Computed values

crystal & space group & case & method & result \\
\hline
Zn$_3$Hg$_2$S$_4$Te & Imm2 & - & r²SCAN & theoretical minimum direct energy gap 0.371 eV \\
Mo$_2$Cr$_2$C$_3$ & C2/m & +1.5% uniaxial strain parallel to [010] & rSCAN & N(E) within ~0.2 eV of E$_F$ 0.682 states/eV per atom \\
Ni2CrAl3O8 & R-3m & - & PBEsol+DMFT & largest long-lived d-shell local moment in the paramagnetic state 2.974 μ_B; largest instantaneous d-shell magnetic moment 3.124 μ_B \\
Ba$_3$SeO$_6$ & R$\bar{3}$ & - & HSE06 & average electron effective mass 0.58 m₀ \\